{"formula": "Ir3AsP", "sg": "I4/mmm", "xc": "DFT (r2SCAN)", "magnetization M [μB per atom]": 0.00}
{"formula": "yttrium oxychloride (YOCl)", "sg": "Pmmn", "case": "(001) surface", "xc": "DFT (r2SCAN)", "specific surface energy [J/m2]": 0.03}